| formula | space group | system | functional | remark | total magnetic moment per cell [μB] | largest local magnetic moment (spin contribution) [μB] |
|---|---|---|---|---|---|---|
| CuO₄Ra₂Sc | P4/mmm, tetragonal | titanium atom occupying a scandium lattice site (TiSc), substituted fraction x = 1/4 | r2SCAN | - | 0.997 | 0.132 |
| monoclinic ZrO2 | P21/c | Cd substituting for Zr, 1 in 8 | PBEsol | - | 2 | 0.383 |
| NbNi2 | Fd-3m | Ti substituting for Nb, 1 in 8 | PBEsol | doubtful | 3.438 | 0.252 |
| Al₃N₈Sc₅ | P4̄, tetragonal | neutral nitrogen monovacancy (VN) (next to 2 Al and 2 Sc), supercell of 32 atoms | rMS-RPBEl | - | 0.998 | 0.136 |
| Rb₂SSb₂Se₃ | P1, triclinic | chlorine atom occupying a selenium lattice site (ClSe) (site 2 of 3), substituted fraction x = 1/12 | LDA | - | 1 | 0.720 |
| Ga₇Te₁₀ | R32, rhombohedral | molybdenum atom occupying a tellurium lattice site (MoTe) (site 2 of 5), substituted fraction x = 1/20 | PBEsol | - | 4 | 2.742 |
| 3R-copper(I) aluminate | - | arsenic atom occupying an oxygen lattice site (AsO), substituted fraction x = 1/14 | r²SCAN+D3(BJ)-ATM | - | 1 | 0.209 |
| Cs3GaP2 | P21/c | Si substituting for Ga (site 1 of 2), 1 in 8 | TASK | - | 1 | 0.166 |